DFT results

When cubic ZrRuFeSn (F-43m, no. 216) (+0.8% [110] uniaxial strain) is calculated with r²SCAN, the strain energy E_s is 0.873 meV/atom and the longitudinal stress in uniaxial tension (+) or compression (−) is 2.194 GPa.

We ran PBEsol+SOC on L12 TiNi3 (Pm-3m, no. 221) and found that its electronic density of states near the Fermi level (within about 0.2 eV) is 0.507 states/eV per atom.